First-principles data

Within DD-RSH-CAM, the Au_B defect in zinc-blende boron arsenide is found to have a closest gold–arsenic distance, charge state +1 of 2.34 Å, a gold displacement from the lattice site in the +1 charge state of 0.14 Å, a closest gold–arsenic distance, charge state 0 of 2.34 Å and a gold displacement from the lattice site in the 0 charge state of 0.11 Å.
a short-circuited RuO2(100)/Hf0.5Zr0.5O2(001)/RuO2(100) capacitor with a polar Pca2_1 film and O-terminated electrodes (8 cation planes thick, ordered alloy, rutile RuO2 strained to fit the film, abrupt single-domain model, polarization counted from cubic fluorite, with 1/2 O added and 1/2 H added for each outermost cation at its top interface, at the top electrode) was studied in LDA on r2SCAN+rVV10 geometries (remark: the same calculation in r2SCAN+rVV10 missed its lab check; sensitive to spin; includes any change in the interface's bonding), where its change in electron barrier height on polarisation reversal (pointing away from the electrode minus towards it) equals -0.01 eV.